We ran r2SCAN+rVV10 on one In atom on free-standing pristine monolayer 1H-MoTe2 (where it lands) (remark: this method missed its lab check) and found that its absolute out-of-plane displacement from the sheet mid-plane is 4.10 Å.

When lone Ru atom on a free-standing 1H-MoS2 sheet, one layer thick, with Nb substituting for one Mo (relaxed adsorption geometry) is calculated with r2SCAN+rVV10 (remark: this method missed its lab check), the absolute out-of-plane displacement from the sheet mid-plane is 2.90 Å.

When one yttrium atom on free-standing monolayer 1H-MoSe2 with one molybdenum vacancy (relaxed adsorption geometry) is calculated with r2SCAN+rVV10 (remark: this method missed its lab check), the absolute out-of-plane displacement from the sheet mid-plane is 2.97 Å.

When one Fe atom on free-standing pristine monolayer 1H-NbS2 (at the transition state for passing through) is calculated with rev-vdW-DF2, the absolute out-of-plane displacement from the sheet mid-plane is 0.58 Å, the Bader effective charge of Fe, positive for electron loss is 0.41 e, the atomic moment of iron by Hirshfeld analysis is 1.13 Bohr magnetons, the net spin magnetization is 1.43 Bohr magnetons, the shortest Fe–S interatomic distance is 2.19 Å and the shortest Fe–Nb interatomic distance is 2.34 Å.

We ran r2SCAN+rVV10 on isolated Re atom on a suspended pristine InSe monolayer (relaxed adsorption geometry) (remark: this method missed its lab check) and found that its absolute out-of-plane displacement from the sheet mid-plane is 4.31 Å.

We ran r2SCAN+rVV10 on single Mg adatom on a free-standing pristine 1T-HfSe2 monolayer (saddle-point geometry for through-sheet diffusion) and found that its absolute out-of-plane displacement from the sheet mid-plane is 0.00 Å, its Bader effective charge of Mg, positive for electron loss is 1.62 e, its shortest Mg–Se interatomic distance is 2.51 Å, its shortest Mg–Hf interatomic distance is 2.77 Å and its deformation energy of the sheet is 3.86 eV.

When K adatom on free-standing graphene with a divacancy (saddle-point geometry for through-sheet diffusion) is calculated with r2SCAN+rVV10, the absolute out-of-plane displacement from the sheet mid-plane is 0.01 Å, the Bader effective charge of K, positive for electron loss is 0.73 e, the atomic moment of potassium by Hirshfeld analysis is 0.08 Bohr magnetons, the net spin magnetization is 1 Bohr magnetons, the shortest K–C interatomic distance is 2.24 Å and the deformation energy of the sheet is 4.85 eV.

We ran r2SCAN+rVV10 on one Rh atom on free-standing monolayer graphene with a pore from four removed atoms (one C and its three nearest neighbours) edged by 6 atoms each bearing one H (relaxed adsorption geometry) (remark: this method missed its lab check) and found that its absolute out-of-plane displacement from the sheet mid-plane is 0.73 Å.

When a lone Li atom on free-standing graphene with a 4-vacancy cluster comprising one C site and its three adjacent sites (relaxed adsorption geometry) is calculated with r2SCAN+rVV10 (remark: this method missed its lab check), the absolute out-of-plane displacement from the sheet mid-plane is 0.85 Å.

We ran r2SCAN+rVV10 on Cr single atom on freestanding graphene with a one-hexagon pore whose 6 edge atoms are singly passivated by H (saddle-point geometry for through-sheet diffusion) and found that its absolute out-of-plane displacement from the sheet mid-plane is 0.72 Å, its Bader effective charge of Cr, positive for electron loss is 0.92 e, its atomic moment of chromium by Hirshfeld analysis is 3.61 Bohr magnetons, its net spin magnetization is 4 Bohr magnetons, its shortest Cr–H interatomic distance is 1.65 Å and its shortest Cr–C interatomic distance is 1.98 Å.

We ran r2SCAN+rVV10 on one Ti atom on free-standing monolayer h-BN with a single B vacancy, at 6% biaxial tension (where it lands) (remark: this method missed its lab check) and found that its absolute out-of-plane displacement from the sheet mid-plane is 0.60 Å.

We ran r2SCAN+rVV10 on single Ag adatom on a free-standing pristine 1T-SnS2 monolayer (saddle-point geometry for through-sheet diffusion) and found that its absolute out-of-plane displacement from the sheet mid-plane is 0.13 Å, its Bader effective charge of Ag, positive for electron loss is 0.29 e, its shortest Ag–S interatomic distance is 2.42 Å, its shortest Ag–Sn interatomic distance is 2.58 Å and its deformation energy of the sheet is 2.99 eV.

When one antimony atom on an unsupported 1H-WS2 monolayer with two neighbouring columns of sulfur removed (saddle-point geometry for through-sheet diffusion) is calculated with r2SCAN+rVV10, the absolute out-of-plane displacement from the sheet mid-plane is 0.00 Å, the Bader effective charge of Sb, positive for electron loss is -0.29 e, the atomic moment of antimony by Hirshfeld analysis is 0.07 Bohr magnetons, the net spin magnetization is 1 Bohr magnetons, the shortest Sb–W interatomic distance is 2.43 Å and the deformation energy of the sheet is 4.92 eV.

We ran r2SCAN+rVV10 on single In adatom on a free-standing pristine 1T-SnS2 monolayer (at the lowest-energy site) and found that its absolute out-of-plane displacement from the sheet mid-plane is 0.37 Å, its Bader effective charge of In, positive for electron loss is 1.43 e and its shortest In–S interatomic distance is 2.52 Å.

We ran r2SCAN+rVV10 on Ag adatom on free-standing graphene with a divacancy having 4 edge C atoms substituted by O (relaxed adsorption geometry) (remark: this method missed its lab check) and found that its absolute out-of-plane displacement from the sheet mid-plane is 2.31 Å.

When one Ag atom on free-standing pristine monolayer 1H-MoS2, at 6% biaxial tension (where it lands) is calculated with r2SCAN+rVV10 (remark: this method missed its lab check), the absolute out-of-plane displacement from the sheet mid-plane is 3.09 Å.